Q: What does r²SCAN give for Ba4SeTe3 [Pmmm] (-2.4% biaxial strain in the (001) plane)?
A: The static permittivity is 12.

Q: What does PBEsol give for Li5InO4 [C2/m]?
A: The static permittivity is 8.

Q: What does r²SCAN give for ordered Ba0.5Sr0.5O2 [Amm2]?
A: The static permittivity is 7.

Task: estimate the PBEsol result for BeMg3S4 [P-43m].
Answer: static permittivity 7

Q: What does PBEsol give for CsCdAs [C2/m] (remark: doubtful)?
A: The static permittivity is 14.

Task: estimate the r²SCAN+D3(BJ)-ATM result for Ca2ThS4 [Cmmm].
Answer: static permittivity 11

Task: estimate the r²SCAN result for rocksaline MgMoN2 (+2% [0001] uniaxial strain, lateral dimensions fixed).
Answer: static permittivity 16

Q: What does PBEsol give for ordered LiTaSe0.5S1.5 [P3m1] (under uniaxial strain of +0.75% in the [1-100] direction)?
A: The static permittivity is 15.

Task: estimate the r²SCAN+D3(BJ) result for ZnTiO3 [P-1].
Answer: static permittivity 15
Experiment gives ZnTiO3 (ilmenite, R-3) a static permittivity of 21 (ceramic, microwave, about 10 GHz).

Q: What does PBEsol give for Cs4AuCuAs2 [C2/m] (+1.5% [100] uniaxial strain, lateral dimensions fixed) (remark: doubtful)?
A: The static permittivity is 14.

Task: estimate the PBEsol result for K6B2Sb3As [P1].
Answer: static permittivity 11

Task: estimate the r²SCAN result for ordered Mg0.25Cd0.5Zn0.25Te [R3m].
Answer: static permittivity 10